First-principles data

zinc blende SiGe [F-43m], Hᵢ migration, an ordered alloy, path: the lowest for long-range travel, charge -1
functional: DFT-PBEsol
remark: not checked against measurements
ΔP_min, lowest principal value of the transition-state elastic dipole tensor less the orientational average of the ground-state one (P > 0 for expansion): -4.8 eV
second-largest eigenvalue of the migration dipole tensor P_sad − ⟨Pgs⟩, ground state averaged over its orientations, positive sign for dilation: 2.7 eV
ΔP_max, largest principal elastic dipole of the transition state after subtracting the orientation-averaged ground-state dipole (positive for dilatation of the crystal): 2.7 eV

wurtzite ZnO [P63mc], B migration by the interstitial mechanism, path: the lowest for long-range travel within one plane, charge +3
functional: DFT-r2SCAN
remark: not checked against measurements
ΔP_min, lowest principal value of the transition-state elastic dipole tensor less the orientational average of the ground-state one (P > 0 for expansion): -6.2 eV
second-largest eigenvalue of the migration dipole tensor P_sad − ⟨Pgs⟩, ground state averaged over its orientations, positive sign for dilation: -4.5 eV
ΔP_max, largest principal elastic dipole of the transition state after subtracting the orientation-averaged ground-state dipole (positive for dilatation of the crystal): 0.6 eV

2H-aluminum nitride, Bᵢ migration, path: the lowest for long-range travel within one plane, charge +3
functional: DFT-PBEsol
remark: not checked against measurements
ΔP_min, lowest principal value of the transition-state elastic dipole tensor less the orientational average of the ground-state one (P > 0 for expansion): -5.8 eV
second-largest eigenvalue of the migration dipole tensor P_sad − ⟨Pgs⟩, ground state averaged over its orientations, positive sign for dilation: 2.2 eV
ΔP_max, largest principal elastic dipole of the transition state after subtracting the orientation-averaged ground-state dipole (positive for dilatation of the crystal): 11.3 eV

hafnium oxide [Pca2₁], Feᵢ migration, path: the lowest for long-range travel along one line, charge 0
functional: DFT-PBEsol
remark: the supercell may bias an open shell's anisotropy; not checked against measurements
ΔP_min, lowest principal value of the transition-state elastic dipole tensor less the orientational average of the ground-state one (P > 0 for expansion): -3.5 eV
second-largest eigenvalue of the migration dipole tensor P_sad − ⟨Pgs⟩, ground state averaged over its orientations, positive sign for dilation: -0.7 eV
ΔP_max, largest principal elastic dipole of the transition state after subtracting the orientation-averaged ground-state dipole (positive for dilatation of the crystal): 14.0 eV

bixbyite indium oxide [Ia-3], Mgᵢ migration, path: the lowest for long-range travel, charge +2
functional: DFT-r2SCAN
remark: not checked against measurements
ΔP_min, lowest principal value of the transition-state elastic dipole tensor less the orientational average of the ground-state one (P > 0 for expansion): -1.2 eV
second-largest eigenvalue of the migration dipole tensor P_sad − ⟨Pgs⟩, ground state averaged over its orientations, positive sign for dilation: 9.4 eV
ΔP_max, largest principal elastic dipole of the transition state after subtracting the orientation-averaged ground-state dipole (positive for dilatation of the crystal): 12.3 eV

argutite (germanium dioxide), migration of the Ti_Ge–Va_Ge pair, path: the lowest for long-range travel along one line, charge -4
functional: DFT-HSE06
remark: a rival form or path lies close; not checked against measurements
ΔP_min, lowest principal value of the transition-state elastic dipole tensor less the orientational average of the ground-state one (P > 0 for expansion): -4.1 eV
second-largest eigenvalue of the migration dipole tensor P_sad − ⟨Pgs⟩, ground state averaged over its orientations, positive sign for dilation: 1.9 eV
ΔP_max, largest principal elastic dipole of the transition state after subtracting the orientation-averaged ground-state dipole (positive for dilatation of the crystal): 18.3 eV

zircon-type hafnium silicate, Fᵢ migration, path: the lowest for long-range travel along one line, charge +1
functional: DFT-HSE06
remark: a rival form or path lies close; not checked against measurements
ΔP_min, lowest principal value of the transition-state elastic dipole tensor less the orientational average of the ground-state one (P > 0 for expansion): -15.5 eV
second-largest eigenvalue of the migration dipole tensor P_sad − ⟨Pgs⟩, ground state averaged over its orientations, positive sign for dilation: -8.3 eV
ΔP_max, largest principal elastic dipole of the transition state after subtracting the orientation-averaged ground-state dipole (positive for dilatation of the crystal): -0.4 eV

monoclinic zirconia [P2₁/c], Cᵢ migration, path: the lowest for long-range travel along one line, charge +4
functional: DFT-r2SCAN
remark: a rival form or path lies close; not checked against measurements
ΔP_min, lowest principal value of the transition-state elastic dipole tensor less the orientational average of the ground-state one (P > 0 for expansion): -20.5 eV
second-largest eigenvalue of the migration dipole tensor P_sad − ⟨Pgs⟩, ground state averaged over its orientations, positive sign for dilation: -9.8 eV
ΔP_max, largest principal elastic dipole of the transition state after subtracting the orientation-averaged ground-state dipole (positive for dilatation of the crystal): 13.1 eV

face-centered cubic gold, migration of the Ge_Au–Va_Au pair, path: the lowest for long-range travel
functional: RPBE
remark: a rival form or path lies close; the same calculation in PBEsol missed its lab check
ΔP_min, lowest principal value of the transition-state elastic dipole tensor less the orientational average of the ground-state one (P > 0 for expansion): 0.8 eV
second-largest eigenvalue of the migration dipole tensor P_sad − ⟨Pgs⟩, ground state averaged over its orientations, positive sign for dilation: 0.9 eV
ΔP_max, largest principal elastic dipole of the transition state after subtracting the orientation-averaged ground-state dipole (positive for dilatation of the crystal): 4.2 eV

IGZO [P2/m], Nᵢ migration, with its cations ordered, path: the lowest for long-range travel along one line, charge +3
functional: DFT-r2SCAN
remark: a rival form or path lies close; not checked against measurements
ΔP_min, lowest principal value of the transition-state elastic dipole tensor less the orientational average of the ground-state one (P > 0 for expansion): -7.7 eV
second-largest eigenvalue of the migration dipole tensor P_sad − ⟨Pgs⟩, ground state averaged over its orientations, positive sign for dilation: -6.4 eV
ΔP_max, largest principal elastic dipole of the transition state after subtracting the orientation-averaged ground-state dipole (positive for dilatation of the crystal): 2.2 eV

cubic titanium carbide, migration of the N_C–Va_C pair, path: the lowest for long-range travel
functional: DFT-PBEsol
remark: a rival form or path lies close; not checked against measurements
ΔP_min, lowest principal value of the transition-state elastic dipole tensor less the orientational average of the ground-state one (P > 0 for expansion): 4.1 eV
second-largest eigenvalue of the migration dipole tensor P_sad − ⟨Pgs⟩, ground state averaged over its orientations, positive sign for dilation: 9.5 eV
ΔP_max, largest principal elastic dipole of the transition state after subtracting the orientation-averaged ground-state dipole (positive for dilatation of the crystal): 24.7 eV

face-centered cubic iridium, migration of the Mo_Ir–Va_Ir pair, path: the lowest for long-range travel
functional: DFT-r2SCAN
remark: a rival form or path lies close; the same calculation in PBEsol missed its lab check
ΔP_min, lowest principal value of the transition-state elastic dipole tensor less the orientational average of the ground-state one (P > 0 for expansion): 2.4 eV
second-largest eigenvalue of the migration dipole tensor P_sad − ⟨Pgs⟩, ground state averaged over its orientations, positive sign for dilation: 2.6 eV
ΔP_max, largest principal elastic dipole of the transition state after subtracting the orientation-averaged ground-state dipole (positive for dilatation of the crystal): 18.1 eV

zinc blende ZnS [F-43m], Hᵢ migration, path: the lowest for long-range travel, charge -1
functional: DFT-HSE06
remark: not checked against measurements
ΔP_min, lowest principal value of the transition-state elastic dipole tensor less the orientational average of the ground-state one (P > 0 for expansion): -5.1 eV
second-largest eigenvalue of the migration dipole tensor P_sad − ⟨Pgs⟩, ground state averaged over its orientations, positive sign for dilation: -3.4 eV
ΔP_max, largest principal elastic dipole of the transition state after subtracting the orientation-averaged ground-state dipole (positive for dilatation of the crystal): 8.9 eV

3C-silicon carbide [F-43m], Coᵢ migration, path: the lowest for long-range travel, charge 0
functional: DFT-r2SCAN
remark: not checked against measurements
ΔP_min, lowest principal value of the transition-state elastic dipole tensor less the orientational average of the ground-state one (P > 0 for expansion): -4.4 eV
second-largest eigenvalue of the migration dipole tensor P_sad − ⟨Pgs⟩, ground state averaged over its orientations, positive sign for dilation: 11.7 eV
ΔP_max, largest principal elastic dipole of the transition state after subtracting the orientation-averaged ground-state dipole (positive for dilatation of the crystal): 12.2 eV

alpha-quartz SiO2 [P3221], Zn migration by the interstitial mechanism, path: the lowest for long-range travel along one line, charge 0
functional: DFT-PBEsol
remark: a rival form or path lies close; not checked against measurements
ΔP_min, lowest principal value of the transition-state elastic dipole tensor less the orientational average of the ground-state one (P > 0 for expansion): -2.1 eV
second-largest eigenvalue of the migration dipole tensor P_sad − ⟨Pgs⟩, ground state averaged over its orientations, positive sign for dilation: 0.8 eV
ΔP_max, largest principal elastic dipole of the transition state after subtracting the orientation-averaged ground-state dipole (positive for dilatation of the crystal): 4.0 eV

diamond cubic Si [Fd-3m], Zn migration by the interstitial mechanism, path: the lowest for long-range travel, charge +2
functional: DFT-PBEsol
remark: the same calculation in r2SCAN missed its lab check
ΔP_min, lowest principal value of the transition-state elastic dipole tensor less the orientational average of the ground-state one (P > 0 for expansion): 0.9 eV
second-largest eigenvalue of the migration dipole tensor P_sad − ⟨Pgs⟩, ground state averaged over its orientations, positive sign for dilation: 2.7 eV
ΔP_max, largest principal elastic dipole of the transition state after subtracting the orientation-averaged ground-state dipole (positive for dilatation of the crystal): 2.7 eV

alpha-alumina, Geᵢ migration, path: the lowest for long-range travel, charge +4
functional: DFT-PBEsol
remark: a rival form or path lies close; not checked against measurements
ΔP_min, lowest principal value of the transition-state elastic dipole tensor less the orientational average of the ground-state one (P > 0 for expansion): 2.0 eV
second-largest eigenvalue of the migration dipole tensor P_sad − ⟨Pgs⟩, ground state averaged over its orientations, positive sign for dilation: 8.0 eV
ΔP_max, largest principal elastic dipole of the transition state after subtracting the orientation-averaged ground-state dipole (positive for dilatation of the crystal): 21.5 eV

rock salt magnesium oxide, Cᵢ migration, path: the lowest for long-range travel, charge 0
functional: DFT-PBEsol
remark: the supercell may bias an open shell's anisotropy; not checked against measurements
ΔP_min, lowest principal value of the transition-state elastic dipole tensor less the orientational average of the ground-state one (P > 0 for expansion): -9.2 eV
second-largest eigenvalue of the migration dipole tensor P_sad − ⟨Pgs⟩, ground state averaged over its orientations, positive sign for dilation: 1.9 eV
ΔP_max, largest principal elastic dipole of the transition state after subtracting the orientation-averaged ground-state dipole (positive for dilatation of the crystal): 9.9 eV

diamond-cubic germanium, Sbᵢ migration, path: the lowest for long-range travel, charge +1
functional: DFT-HSE06
remark: a rival form or path lies close; the same calculation in r2SCAN missed its lab check
ΔP_min, lowest principal value of the transition-state elastic dipole tensor less the orientational average of the ground-state one (P > 0 for expansion): -5.1 eV
second-largest eigenvalue of the migration dipole tensor P_sad − ⟨Pgs⟩, ground state averaged over its orientations, positive sign for dilation: -1.9 eV
ΔP_max, largest principal elastic dipole of the transition state after subtracting the orientation-averaged ground-state dipole (positive for dilatation of the crystal): 11.7 eV

MnP-type nickel monosilicide, Oᵢ migration, path: the lowest for long-range travel along one line
functional: RPBE
remark: a rival form or path lies close; not checked against measurements
ΔP_min, lowest principal value of the transition-state elastic dipole tensor less the orientational average of the ground-state one (P > 0 for expansion): -7.2 eV
second-largest eigenvalue of the migration dipole tensor P_sad − ⟨Pgs⟩, ground state averaged over its orientations, positive sign for dilation: -1.0 eV
ΔP_max, largest principal elastic dipole of the transition state after subtracting the orientation-averaged ground-state dipole (positive for dilatation of the crystal): 4.2 eV

fcc copper, Oᵢ migration, path: the lowest for long-range travel
functional: DFT-PBEsol
remark: this method missed its lab check
ΔP_min, lowest principal value of the transition-state elastic dipole tensor less the orientational average of the ground-state one (P > 0 for expansion): -4.4 eV
second-largest eigenvalue of the migration dipole tensor P_sad − ⟨Pgs⟩, ground state averaged over its orientations, positive sign for dilation: 4.9 eV
ΔP_max, largest principal elastic dipole of the transition state after subtracting the orientation-averaged ground-state dipole (positive for dilatation of the crystal): 4.9 eV

bcc tantalum, migration of the Mo_Ta–Va_Ta pair, path: the lowest for long-range travel
functional: DFT-PBEsol
remark: this method missed its lab check
ΔP_min, lowest principal value of the transition-state elastic dipole tensor less the orientational average of the ground-state one (P > 0 for expansion): -0.4 eV
second-largest eigenvalue of the migration dipole tensor P_sad − ⟨Pgs⟩, ground state averaged over its orientations, positive sign for dilation: 2.0 eV
ΔP_max, largest principal elastic dipole of the transition state after subtracting the orientation-averaged ground-state dipole (positive for dilatation of the crystal): 2.0 eV

Ag [Fm-3m], H migration by the interstitial mechanism, path: the lowest for long-range travel
functional: DFT-r2SCAN
remark: a rival form or path lies close; the same calculation in PBEsol missed its lab check
ΔP_min, lowest principal value of the transition-state elastic dipole tensor less the orientational average of the ground-state one (P > 0 for expansion): 0.5 eV
second-largest eigenvalue of the migration dipole tensor P_sad − ⟨Pgs⟩, ground state averaged over its orientations, positive sign for dilation: 1.7 eV
ΔP_max, largest principal elastic dipole of the transition state after subtracting the orientation-averaged ground-state dipole (positive for dilatation of the crystal): 1.7 eV

C54-titanium disilicide, migration of the Sn_Ti–Va_Ti pair, path: the lowest for long-range travel along one line
functional: DFT-PBEsol
remark: a rival form or path lies close; not checked against measurements
ΔP_min, lowest principal value of the transition-state elastic dipole tensor less the orientational average of the ground-state one (P > 0 for expansion): -1.0 eV
second-largest eigenvalue of the migration dipole tensor P_sad − ⟨Pgs⟩, ground state averaged over its orientations, positive sign for dilation: 8.5 eV
ΔP_max, largest principal elastic dipole of the transition state after subtracting the orientation-averaged ground-state dipole (positive for dilatation of the crystal): 16.7 eV

fluorite-type CoSi2 [Fm-3m], Ga migration by the vacancy mechanism, path: the lowest for long-range travel, on Co's site, paired with a vacancy of Co
functional: DFT-PBEsol
remark: not checked against measurements
ΔP_min, lowest principal value of the transition-state elastic dipole tensor less the orientational average of the ground-state one (P > 0 for expansion): 4.2 eV
second-largest eigenvalue of the migration dipole tensor P_sad − ⟨Pgs⟩, ground state averaged over its orientations, positive sign for dilation: 9.8 eV
ΔP_max, largest principal elastic dipole of the transition state after subtracting the orientation-averaged ground-state dipole (positive for dilatation of the crystal): 11.1 eV

carbon [Fd-3m], Pdᵢ migration, path: the lowest for long-range travel, charge 0
functional: DFT-HSE06
remark: the same calculation in r2SCAN missed its lab check
ΔP_min, lowest principal value of the transition-state elastic dipole tensor less the orientational average of the ground-state one (P > 0 for expansion): -37.8 eV
second-largest eigenvalue of the migration dipole tensor P_sad − ⟨Pgs⟩, ground state averaged over its orientations, positive sign for dilation: -5.3 eV
ΔP_max, largest principal elastic dipole of the transition state after subtracting the orientation-averaged ground-state dipole (positive for dilatation of the crystal): 43.9 eV

W [Im-3m], F migration by the interstitial mechanism, path: the lowest for long-range travel
functional: DFT-PBEsol
remark: this method missed its lab check
ΔP_min, lowest principal value of the transition-state elastic dipole tensor less the orientational average of the ground-state one (P > 0 for expansion): -7.0 eV
second-largest eigenvalue of the migration dipole tensor P_sad − ⟨Pgs⟩, ground state averaged over its orientations, positive sign for dilation: 2.4 eV
ΔP_max, largest principal elastic dipole of the transition state after subtracting the orientation-averaged ground-state dipole (positive for dilatation of the crystal): 5.7 eV

wurtzite gallium nitride, migration of the Zn_Ga–Va_Ga pair, path: the lowest for long-range travel within one plane, charge -4
functional: DFT-PBEsol
remark: the pair may not be bound; a rival form or path lies close; not checked against measurements
ΔP_min, lowest principal value of the transition-state elastic dipole tensor less the orientational average of the ground-state one (P > 0 for expansion): -11.0 eV
second-largest eigenvalue of the migration dipole tensor P_sad − ⟨Pgs⟩, ground state averaged over its orientations, positive sign for dilation: -2.6 eV
ΔP_max, largest principal elastic dipole of the transition state after subtracting the orientation-averaged ground-state dipole (positive for dilatation of the crystal): 5.2 eV

WC-type tantalum nitride, migration of the Ge_Ta–Va_Ta pair, path: the lowest for long-range travel within one plane
functional: RPBE
remark: a rival form or path lies close; not checked against measurements
ΔP_min, lowest principal value of the transition-state elastic dipole tensor less the orientational average of the ground-state one (P > 0 for expansion): 4.4 eV
second-largest eigenvalue of the migration dipole tensor P_sad − ⟨Pgs⟩, ground state averaged over its orientations, positive sign for dilation: 7.5 eV
ΔP_max, largest principal elastic dipole of the transition state after subtracting the orientation-averaged ground-state dipole (positive for dilatation of the crystal): 11.3 eV

hcp cobalt, migration of the Mg_Co–Va_Co pair, path: the lowest for long-range travel
functional: RPBE
remark: a rival form or path lies close; this method missed its lab check
ΔP_min, lowest principal value of the transition-state elastic dipole tensor less the orientational average of the ground-state one (P > 0 for expansion): -2.6 eV
second-largest eigenvalue of the migration dipole tensor P_sad − ⟨Pgs⟩, ground state averaged over its orientations, positive sign for dilation: 3.2 eV
ΔP_max, largest principal elastic dipole of the transition state after subtracting the orientation-averaged ground-state dipole (positive for dilatation of the crystal): 5.4 eV

alpha-Ti [P63/mmc], Ru migration by the vacancy mechanism, path: the lowest for long-range travel, on Ti's site, paired with a vacancy of Ti
functional: DFT-PBEsol
remark: a rival form or path lies close; this method missed its lab check
ΔP_min, lowest principal value of the transition-state elastic dipole tensor less the orientational average of the ground-state one (P > 0 for expansion): -3.5 eV
second-largest eigenvalue of the migration dipole tensor P_sad − ⟨Pgs⟩, ground state averaged over its orientations, positive sign for dilation: 0.5 eV
ΔP_max, largest principal elastic dipole of the transition state after subtracting the orientation-averaged ground-state dipole (positive for dilatation of the crystal): 3.5 eV

bcc niobium, migration of the Ag_Nb–Va_Nb pair, path: the lowest for long-range travel
functional: DFT-PBEsol
remark: a rival form or path lies close; this method missed its lab check
ΔP_min, lowest principal value of the transition-state elastic dipole tensor less the orientational average of the ground-state one (P > 0 for expansion): -3.9 eV
second-largest eigenvalue of the migration dipole tensor P_sad − ⟨Pgs⟩, ground state averaged over its orientations, positive sign for dilation: 3.6 eV
ΔP_max, largest principal elastic dipole of the transition state after subtracting the orientation-averaged ground-state dipole (positive for dilatation of the crystal): 3.6 eV